First-principles data

| compound | case | functional | remark | transition level above valence band of amorphous InGaZnO4 (+3/+2) [eV] |
|---|---|---|---|---|
| carbon on oxygen's site with extra hydrogen near the interface of amorphous SiO2 on amorphous InGaZnO4, model 2 | 6.6 Å into the a-InGaZnO4 from interface 1 | HISS | one site in one model; a metastable level in HSE06; the glass itself may hold the carrier; a nearby site is lower; a lower state of another sort isn't counted; includes a wider rearrangement of the stack; its depth differs with its charge; the same calculation in HSE06 missed its lab check | 0.34 |